G0W0@ωB97X-D3(BJ)//ωB97X-D3(BJ) gives gaseous CuClBr (name: bromochlorocopper) (remark: not checked against measurements) a binding energy of occupied level 1 counted down from the HOMO, degenerate levels counted once of 10.8 eV, a binding energy of occupied level 2 counted down from the HOMO, degenerate levels counted once of 10.9 eV, a binding energy of occupied level 3 counted down from the HOMO, degenerate levels counted once of 11.1 eV, a binding energy of occupied level 4 counted down from the HOMO, degenerate levels counted once of 11.4 eV, a binding energy of occupied level 5 counted down from the HOMO, degenerate levels counted once of 11.8 eV and a binding energy of occupied level 6 counted down from the HOMO, degenerate levels counted once of 12.1 eV.
G0W0@ωB97X-D3(BJ)//ωB97X-D3(BJ) gives gaseous PdCl (name: palladium monochloride) (remark: not checked against measurements) a binding energy of occupied level 1 counted down from the HOMO, degenerate levels counted once of 9.8 eV, a binding energy of occupied level 2 counted down from the HOMO, degenerate levels counted once of 10.1 eV, a binding energy of occupied level 3 counted down from the HOMO, degenerate levels counted once of 10.5 eV, a binding energy of occupied level 4 counted down from the HOMO, degenerate levels counted once of 11.1 eV, a binding energy of occupied level 5 counted down from the HOMO, degenerate levels counted once of 11.8 eV and a binding energy of occupied level 6 counted down from the HOMO, degenerate levels counted once of 11.8 eV.
G0W0@ωB97X-D3(BJ)//ωB97X-D3(BJ) predicts that gaseous GeBrI3 (name: bromotriiodogermane) has a binding energy of occupied level 1 counted down from the HOMO, degenerate levels counted once of 9.9 eV, a binding energy of occupied level 2 counted down from the HOMO, degenerate levels counted once of 10.4 eV, a binding energy of occupied level 3 counted down from the HOMO, degenerate levels counted once of 11.1 eV, a binding energy of occupied level 4 counted down from the HOMO, degenerate levels counted once of 12.7 eV, a binding energy of occupied level 5 counted down from the HOMO, degenerate levels counted once of 13.0 eV and a binding energy of occupied level 6 counted down from the HOMO, degenerate levels counted once of 17.0 eV.
G0W0@ωB97X-D3(BJ)//ωB97X-D3(BJ) gives gaseous Zn(OSiH3) (name: (siloxo)zinc) (remark: not checked against measurements) a binding energy of occupied level 1 counted down from the HOMO, degenerate levels counted once of 9.0 eV, a binding energy of occupied level 2 counted down from the HOMO, degenerate levels counted once of 10.8 eV, a binding energy of occupied level 3 counted down from the HOMO, degenerate levels counted once of 11.0 eV, a binding energy of occupied level 4 counted down from the HOMO, degenerate levels counted once of 12.9 eV, a binding energy of occupied level 5 counted down from the HOMO, degenerate levels counted once of 12.9 eV and a binding energy of occupied level 6 counted down from the HOMO, degenerate levels counted once of 13.6 eV.
G0W0@ωB97X-D3(BJ)//ωB97X-D3(BJ) gives gaseous IrF2Cl2 (name: dichlorodifluoroiridium) (remark: not checked against measurements) a binding energy of occupied level 1 counted down from the HOMO, degenerate levels counted once of 11.5 eV, a binding energy of occupied level 2 counted down from the HOMO, degenerate levels counted once of 11.6 eV, a binding energy of occupied level 3 counted down from the HOMO, degenerate levels counted once of 12.1 eV, a binding energy of occupied level 4 counted down from the HOMO, degenerate levels counted once of 12.2 eV, a binding energy of occupied level 5 counted down from the HOMO, degenerate levels counted once of 12.3 eV and a binding energy of occupied level 6 counted down from the HOMO, degenerate levels counted once of 12.4 eV.
G0W0@ωB97X-D3(BJ)//ωB97X-D3(BJ) predicts that gaseous Y(OMe)3 (name: trimethoxoyttrium) (remark: not checked against measurements) has a binding energy of occupied level 1 counted down from the HOMO, degenerate levels counted once of 9.7 eV, a binding energy of occupied level 2 counted down from the HOMO, degenerate levels counted once of 10.1 eV, a binding energy of occupied level 3 counted down from the HOMO, degenerate levels counted once of 14.1 eV, a binding energy of occupied level 4 counted down from the HOMO, degenerate levels counted once of 14.7 eV, a binding energy of occupied level 5 counted down from the HOMO, degenerate levels counted once of 14.9 eV and a binding energy of occupied level 6 counted down from the HOMO, degenerate levels counted once of 21.2 eV.
G0W0@ωB97X-D3(BJ)//ωB97X-D3(BJ) predicts that gaseous Mo(C6H6) (name: (benzene)molybdenum) (remark: not checked against measurements) has a binding energy of occupied level 1 counted down from the HOMO, degenerate levels counted once of 5.8 eV, a binding energy of occupied level 2 counted down from the HOMO, degenerate levels counted once of 6.4 eV, a binding energy of occupied level 3 counted down from the HOMO, degenerate levels counted once of 9.9 eV, a binding energy of occupied level 4 counted down from the HOMO, degenerate levels counted once of 11.9 eV, a binding energy of occupied level 5 counted down from the HOMO, degenerate levels counted once of 12.2 eV and a binding energy of occupied level 6 counted down from the HOMO, degenerate levels counted once of 14.2 eV.
G0W0@ωB97X-D3(BJ)//ωB97X-D3(BJ) predicts that gaseous SnMe3(tBu) (name: (tert-butyl)trimethyltin) has a binding energy of occupied level 1 counted down from the HOMO, degenerate levels counted once of 8.9 eV.
G0W0@ωB97X-D3(BJ)//ωB97X-D3(BJ) predicts that gaseous WCl5(SH) (name: pentachloro(sulfanyl)tungsten) (remark: not checked against measurements) has a binding energy of occupied level 1 counted down from the HOMO, degenerate levels counted once of 10.2 eV, a binding energy of occupied level 2 counted down from the HOMO, degenerate levels counted once of 11.1 eV, a binding energy of occupied level 3 counted down from the HOMO, degenerate levels counted once of 11.4 eV, a binding energy of occupied level 4 counted down from the HOMO, degenerate levels counted once of 11.8 eV, a binding energy of occupied level 5 counted down from the HOMO, degenerate levels counted once of 12.6 eV and a binding energy of occupied level 6 counted down from the HOMO, degenerate levels counted once of 13.4 eV.
G0W0@ωB97X-D3(BJ)//ωB97X-D3(BJ) predicts that gaseous AsHCl2 (name: dichloroarsine) has a binding energy of occupied level 1 counted down from the HOMO, degenerate levels counted once of 10.5 eV, a binding energy of occupied level 2 counted down from the HOMO, degenerate levels counted once of 11.7 eV, a binding energy of occupied level 3 counted down from the HOMO, degenerate levels counted once of 12.1 eV, a binding energy of occupied level 4 counted down from the HOMO, degenerate levels counted once of 13.3 eV, a binding energy of occupied level 5 counted down from the HOMO, degenerate levels counted once of 14.3 eV and a binding energy of occupied level 6 counted down from the HOMO, degenerate levels counted once of 14.6 eV.
G0W0@ωB97X-D3(BJ)//ωB97X-D3(BJ) predicts that gaseous BMeCl (name: chloro(methyl)boron) (remark: not checked against measurements) has a binding energy of occupied level 1 counted down from the HOMO, degenerate levels counted once of 8.3 eV, a binding energy of occupied level 2 counted down from the HOMO, degenerate levels counted once of 12.2 eV, a binding energy of occupied level 3 counted down from the HOMO, degenerate levels counted once of 12.6 eV, a binding energy of occupied level 4 counted down from the HOMO, degenerate levels counted once of 12.8 eV, a binding energy of occupied level 5 counted down from the HOMO, degenerate levels counted once of 13.6 eV and a binding energy of occupied level 6 counted down from the HOMO, degenerate levels counted once of 13.9 eV.
G0W0@ωB97X-D3(BJ)//ωB97X-D3(BJ) predicts that gaseous AlF3(NHMe2) (name: (dimethylamine)trifluoroaluminium) has a binding energy of occupied level 1 counted down from the HOMO, degenerate levels counted once of 12.8 eV.
G0W0@ωB97X-D3(BJ)//ωB97X-D3(BJ) gives gaseous SiH3(NsBu2) (name: (di-sec-butylamino)silane (DSBAS)) a binding energy of occupied level 1 counted down from the HOMO, degenerate levels counted once of 8.3 eV, a binding energy of occupied level 2 counted down from the HOMO, degenerate levels counted once of 11.1 eV, a binding energy of occupied level 3 counted down from the HOMO, degenerate levels counted once of 11.7 eV, a binding energy of occupied level 4 counted down from the HOMO, degenerate levels counted once of 12.1 eV, a binding energy of occupied level 5 counted down from the HOMO, degenerate levels counted once of 12.4 eV and a binding energy of occupied level 6 counted down from the HOMO, degenerate levels counted once of 12.6 eV.
G0W0@ωB97X-D3(BJ)//ωB97X-D3(BJ) predicts that gaseous LaOCl (name: chlorooxolanthanum) (remark: not checked against measurements) has a binding energy of occupied level 1 counted down from the HOMO, degenerate levels counted once of 9.1 eV, a binding energy of occupied level 2 counted down from the HOMO, degenerate levels counted once of 9.5 eV, a binding energy of occupied level 3 counted down from the HOMO, degenerate levels counted once of 9.8 eV, a binding energy of occupied level 4 counted down from the HOMO, degenerate levels counted once of 10.6 eV, a binding energy of occupied level 5 counted down from the HOMO, degenerate levels counted once of 11.0 eV and a binding energy of occupied level 6 counted down from the HOMO, degenerate levels counted once of 21.5 eV.
G0W0@ωB97X-D3(BJ)//ωB97X-D3(BJ) predicts that gaseous B(OiPr)2 (name: diisopropoxoboron) (remark: not checked against measurements) has a binding energy of occupied level 1 counted down from the HOMO, degenerate levels counted once of 7.8 eV, a binding energy of occupied level 2 counted down from the HOMO, degenerate levels counted once of 10.6 eV, a binding energy of occupied level 3 counted down from the HOMO, degenerate levels counted once of 11.7 eV, a binding energy of occupied level 4 counted down from the HOMO, degenerate levels counted once of 11.9 eV, a binding energy of occupied level 5 counted down from the HOMO, degenerate levels counted once of 12.0 eV and a binding energy of occupied level 6 counted down from the HOMO, degenerate levels counted once of 13.1 eV.
G0W0@ωB97X-D3(BJ)//ωB97X-D3(BJ) gives gaseous SiCl2BrI (name: bromodichloroiodosilane) a binding energy of occupied level 1 counted down from the HOMO, degenerate levels counted once of 10.4 eV, a binding energy of occupied level 2 counted down from the HOMO, degenerate levels counted once of 11.4 eV, a binding energy of occupied level 3 counted down from the HOMO, degenerate levels counted once of 11.5 eV, a binding energy of occupied level 4 counted down from the HOMO, degenerate levels counted once of 11.9 eV, a binding energy of occupied level 5 counted down from the HOMO, degenerate levels counted once of 12.4 eV and a binding energy of occupied level 6 counted down from the HOMO, degenerate levels counted once of 12.9 eV.
G0W0@ωB97X-D3(BJ)//ωB97X-D3(BJ) gives gaseous Zr(SH)4 (name: tetrakis(sulfanyl)zirconium) (remark: not checked against measurements) a binding energy of occupied level 1 counted down from the HOMO, degenerate levels counted once of 10.0 eV, a binding energy of occupied level 2 counted down from the HOMO, degenerate levels counted once of 10.4 eV, a binding energy of occupied level 3 counted down from the HOMO, degenerate levels counted once of 10.7 eV, a binding energy of occupied level 4 counted down from the HOMO, degenerate levels counted once of 11.1 eV, a binding energy of occupied level 5 counted down from the HOMO, degenerate levels counted once of 11.6 eV and a binding energy of occupied level 6 counted down from the HOMO, degenerate levels counted once of 14.2 eV.
G0W0@ωB97X-D3(BJ)//ωB97X-D3(BJ) gives gaseous MoO2(NEtMe) (name: (ethylmethylamido)dioxomolybdenum) (remark: not checked against measurements) a binding energy of occupied level 1 counted down from the HOMO, degenerate levels counted once of 8.5 eV, a binding energy of occupied level 2 counted down from the HOMO, degenerate levels counted once of 9.9 eV, a binding energy of occupied level 3 counted down from the HOMO, degenerate levels counted once of 10.6 eV, a binding energy of occupied level 4 counted down from the HOMO, degenerate levels counted once of 11.1 eV, a binding energy of occupied level 5 counted down from the HOMO, degenerate levels counted once of 12.0 eV and a binding energy of occupied level 6 counted down from the HOMO, degenerate levels counted once of 12.7 eV.
G0W0@ωB97X-D3(BJ)//ωB97X-D3(BJ) gives gaseous MoH2F (name: fluorodihydridomolybdenum) (remark: not checked against measurements) a binding energy of occupied level 1 counted down from the HOMO, degenerate levels counted once of 9.2 eV, a binding energy of occupied level 2 counted down from the HOMO, degenerate levels counted once of 9.6 eV, a binding energy of occupied level 3 counted down from the HOMO, degenerate levels counted once of 11.5 eV, a binding energy of occupied level 4 counted down from the HOMO, degenerate levels counted once of 11.7 eV, a binding energy of occupied level 5 counted down from the HOMO, degenerate levels counted once of 11.9 eV and a binding energy of occupied level 6 counted down from the HOMO, degenerate levels counted once of 12.1 eV.
G0W0@ωB97X-D3(BJ)//ωB97X-D3(BJ) predicts that gaseous AlCl2(NHMe) (name: dichloro(methylamido)aluminium) has a binding energy of occupied level 1 counted down from the HOMO, degenerate levels counted once of 9.8 eV.
G0W0@ωB97X-D3(BJ)//ωB97X-D3(BJ) predicts that gaseous La(NH2)(NEtMe)2 (name: amidobis(ethylmethylamido)lanthanum) (remark: not checked against measurements) has a binding energy of occupied level 1 counted down from the HOMO, degenerate levels counted once of 7.3 eV, a binding energy of occupied level 2 counted down from the HOMO, degenerate levels counted once of 7.7 eV, a binding energy of occupied level 3 counted down from the HOMO, degenerate levels counted once of 8.4 eV, a binding energy of occupied level 4 counted down from the HOMO, degenerate levels counted once of 9.6 eV, a binding energy of occupied level 5 counted down from the HOMO, degenerate levels counted once of 9.9 eV and a binding energy of occupied level 6 counted down from the HOMO, degenerate levels counted once of 10.9 eV.
G0W0@ωB97X-D3(BJ)//ωB97X-D3(BJ) predicts that gaseous Al(hfac) (name: (hexafluoroacetylacetonato)aluminium) has a binding energy of occupied level 1 counted down from the HOMO, degenerate levels counted once of 8.4 eV.
G0W0@ωB97X-D3(BJ)//ωB97X-D3(BJ) predicts that gaseous InCl2(OMe) (name: dichloro(methoxo)indium) has a binding energy of occupied level 1 counted down from the HOMO, degenerate levels counted once of 10.8 eV.
G0W0@ωB97X-D3(BJ)//ωB97X-D3(BJ) gives gaseous NbO2 (name: niobium dioxide) (remark: not checked against measurements) a binding energy of occupied level 1 counted down from the HOMO, degenerate levels counted once of 7.9 eV, a binding energy of occupied level 2 counted down from the HOMO, degenerate levels counted once of 10.7 eV, a binding energy of occupied level 3 counted down from the HOMO, degenerate levels counted once of 11.7 eV, a binding energy of occupied level 4 counted down from the HOMO, degenerate levels counted once of 12.1 eV, a binding energy of occupied level 5 counted down from the HOMO, degenerate levels counted once of 12.5 eV and a binding energy of occupied level 6 counted down from the HOMO, degenerate levels counted once of 13.0 eV.